{"compound": "Bi3V3N8", "space_group": "Pm", "system": "Ge_Bi center (site 1 of 3), sublattice concentration 1/6", "method": "DFT-LDA", "ΔE_sub [eV]": -1.38}
{"compound": "CsBr", "space_group": "I4/mmm", "system": "S substituting for Br, under -1.5% of biaxial strain in the (001) plane, 1 in 16", "method": "PET-OMat-S (machine-learned potential)", "ΔE_sub [eV]": 2.81}
{"compound": "ZrTiGe2O8", "space_group": "Immm", "system": "Al_Ge center, sublattice concentration 1/6", "method": "PET-OMat-S (machine-learned potential)", "ΔE_sub [eV]": -2.02}
{"compound": "Si2GeSn", "space_group": "P3m1", "system": "Bi substituting for Sn, 1 in 9", "method": "SevenNet-l3i5 (machine-learned potential)", "ΔE_sub [eV]": 0.67}
{"compound": "Al2NP", "space_group": "P3m1", "system": "Ge_P center, sublattice concentration 1/9", "method": "r²SCAN", "ΔE_sub [eV]": 2.54}
{"compound": "Na2TaNbO6", "space_group": "R3", "system": "N substituting for O (site 1 of 2), 1 in 18", "method": "GGA-PBE", "ΔE_sub [eV]": 5.16}
{"compound": "zinc iodide", "system": "Br_I center in a sheet, sublattice concentration 1/24", "method": "DFT-LDA", "remark": "doubtful: it includes the strain energy of another functional's geometry", "ΔE_sub [eV]": -0.35}
{"compound": "HgZnSe2", "space_group": "R3m", "system": "In_Hg center, biaxially strained by -1% in the (0001) plane ({111} in cubic notation), substituted fraction 1/7", "method": "DFT-LDA", "remark": "doubtful: it includes the strain energy of another functional's geometry", "ΔE_sub [eV]": -0.10}
{"compound": "In6Ga2PAs7", "space_group": "Pm", "system": "Zn_Ga center (next to 3 As and 1 P), sublattice concentration 1/4", "method": "MACE-MPA-0 (machine-learned potential)", "ΔE_sub [eV]": 0.19}
{"compound": "InGa4AlSb6", "space_group": "P3m1", "system": "Cd_Ga center (site 4 of 4), sublattice concentration 1/12", "method": "GGA-PBE", "ΔE_sub [eV]": 0.49}
{"compound": "SnSi5C6", "space_group": "P3m1", "system": "P_C center (site 2 of 6), sublattice concentration 1/24", "method": "r²SCAN", "ΔE_sub [eV]": 2.23}
{"compound": "In2AlSb3", "space_group": "P3m1", "system": "Cd_In center (site 4 of 4), sublattice concentration 1/12", "method": "GGA-PBE", "remark": "doubtful: it includes the strain energy of another functional's geometry", "ΔE_sub [eV]": 0.37}
{"compound": "Cu2ScGaO4", "space_group": "P-3m1", "system": "Ti_Ga center, sublattice concentration 1/4", "method": "GGA-PBEsol", "remark": "doubtful: it includes the strain energy of another functional's geometry", "ΔE_sub [eV]": -2.12}
{"compound": "ScInAl2S6", "space_group": "R3", "system": "Ga substituting for Al (site 1 of 2), 1 in 8", "method": "r²SCAN", "ΔE_sub [eV]": 1.45}
{"compound": "GaAl2Sb3", "space_group": "P3m1", "system": "P_Sb center (next to 1 Al and 3 Ga), sublattice concentration 1/12", "method": "PET-OMat-S (machine-learned potential)", "ΔE_sub [eV]": -0.28}
{"compound": "Sr2AsF", "space_group": "P4/mmm", "system": "Se_As center, -3% biaxial strain in the (001) plane (indexed on the ordered cell), 1 in 8", "method": "GGA-PBEsol", "ΔE_sub [eV]": -0.75}
{"compound": "Ge3Si3N8", "space_group": "Pm", "system": "Bi_Ge center (site 3 of 3), sublattice concentration 1/6", "method": "GGA-PBE", "remark": "doubtful", "ΔE_sub [eV]": 5.24}
{"compound": "rock-salt HfN", "space_group": "Fm-3m", "system": "S substituting for N, 1 in 16", "method": "RPBE", "remark": "doubtful: it includes the strain energy of another functional's geometry", "ΔE_sub [eV]": 2.77}
{"compound": "CdZnSeTe", "space_group": "R3m", "system": "Ag_Zn center, sublattice concentration 1/7", "method": "PET-OMat-S+D3(BJ) (machine-learned potential)", "ΔE_sub [eV]": 0.84}
{"compound": "PtSSe", "space_group": "P-3m1", "system": "Bi_Pt center, sublattice concentration 1/8", "method": "DFT-LDA", "remark": "doubtful: it includes the strain energy of another functional's geometry", "ΔE_sub [eV]": 1.32}
{"compound": "ScIn3O6", "space_group": "R3", "system": "Cd_In center (site 3 of 3), sublattice concentration 1/12", "method": "GGA-PBE", "remark": "doubtful: it includes the strain energy of another functional's geometry", "ΔE_sub [eV]": 2.52}
{"compound": "HfSiC2", "space_group": "P3m1", "system": "Al_Si center (site 3 of 3), sublattice concentration 1/9", "method": "GGA-PBEsol", "ΔE_sub [eV]": 1.20}
{"compound": "BaSiN2", "space_group": "P21/c", "system": "C substituting for N (4-fold site), 1 in 16", "method": "RPBE", "remark": "doubtful: it includes the strain energy of another functional's geometry", "ΔE_sub [eV]": 3.44}
{"compound": "hexagonal rubidium antimonide", "system": "Ge_Sb center, sublattice concentration 1/6", "method": "GGA-PBEsol", "ΔE_sub [eV]": 2.12}
{"compound": "cooperite (platinum(II) sulfide)", "system": "N_S center, (001)-oriented, in-plane biaxial strain of -1%, 1 of 16 sites doped", "method": "GGA-PBEsol", "ΔE_sub [eV]": 2.84}
{"compound": "GeSi4", "space_group": "Cm", "system": "Bi substituting for Ge (site 2 of 2), 1 in 6", "method": "MACE-MPA-0 (machine-learned potential)", "ΔE_sub [eV]": 1.23}
{"compound": "WSSe", "space_group": "P-6m2", "system": "Te_Se center (site 2 of 2), sublattice concentration 1/16", "method": "PBE+D3(BJ)", "ΔE_sub [eV]": 0.96}
{"compound": "vanadium dioxide(R)", "system": "Ta_V center, sublattice concentration 1/8", "method": "r²SCAN", "remark": "doubtful: it includes the strain energy of another functional's geometry", "ΔE_sub [eV]": -1.88}
{"compound": "Pt3SSe5", "space_group": "P3m1", "system": "Cl substituting for S, 1 in 4", "method": "PET-OMat-S (machine-learned potential)", "remark": "doubtful: it includes the strain energy of another functional's geometry", "ΔE_sub [eV]": 0.01}
{"compound": "PbSiC2", "space_group": "P-4m2", "system": "Al_Pb center, sublattice concentration 1/8", "method": "GGA-PBE", "remark": "doubtful: it includes the strain energy of another functional's geometry", "ΔE_sub [eV]": -2.69}
{"compound": "Mg3Zn2O5", "space_group": "R-3m", "system": "Sb_Mg center (site 2 of 2), sublattice concentration 1/12", "method": "PBEsol+D3(BJ)", "remark": "doubtful: it includes the strain energy of another functional's geometry", "ΔE_sub [eV]": 7.54}
{"compound": "SnPtSSe3", "space_group": "P3m1", "system": "N_S center, sublattice concentration 1/4", "method": "rSCAN", "remark": "doubtful: it includes the strain energy of another functional's geometry", "ΔE_sub [eV]": 2.64}